First-principles data

* pristine TiN(100), reaction [C5HF6O2]* + Mo(CO)6 → [C5HF6O2]Mo(CO)5* + CO at a full inhibitor layer of hexafluoroacetylacetone (enol) (bound by Hhfac → C5HO2F6* + ½ H2; 2.8 per nm²), supercell area 1.78 nm², p_gas = 10 Pa: transition-state theory on rev-vdW-DF2//r2SCAN+rVV10 (remark: not checked against measurements; from a constrained structure, not a true saddle; its electronic state is in doubt; with estimated vibrations) Arrhenius activation energy for reaction from the adsorbed state (250 °C) 5.22 eV, common logarithm of the forward reaction rate coefficient (per second, from the adsorbed state) at 250 °C -39.7
* a-HfO2 with a surface OH coverage of 6.7 per nm², reaction [C6H6N]* + GaMe3 → Me* + [C6H6N]GaMe2 (GaMe3 = trimethylgallium) at a full inhibitor layer of aniline (bound by aniline + OH* → C6H6N* + H2O; 4.2 per nm²), supercell area 1.19 nm², p_gas = 10 Pa: transition-state theory on ωB97M-V//r2SCAN+rVV10 (remark: not checked against measurements; from a constrained structure, not a true saddle; one patch of a glass that a learned potential made; with estimated vibrations) common logarithm of the forward reaction rate coefficient (per second, from the adsorbed state) at 250 °C -7.6